zinc-blende silicon carbide, vacancy-vacancy pair (Vac_C–Vac_Si), 3C polytype, charge -1, spin 1/2, about Cs symmetry, nucleus: C with 3 Si at 1.79 to 1.80 Å, 3.3 Å from the atom with the most spin, mean of 2 alike | DD-PBE0 on HSE06 geometries | isotropic ¹³C hyperfine coupling a 29.3 MHz | axial ¹³C hyperfine coupling b (A∥ = a + 2b) 7.81 MHz | net spin on the atom (in its Voronoi cell) 0.086 electrons